Computed values

Q: What does PET-OMat-S (machine-learned potential) give for MgIn2Se4 (I-42m)?
A: The E_f is -0.75 eV atom⁻¹.

Q: What does hybrid DFT (HSE06) give for SrMnIrAs2 (F222) (remark: doubtful: it relaxed to a cell whose proportions differ from the given one's by over 8%)?
A: The E_f is -0.71 eV atom⁻¹.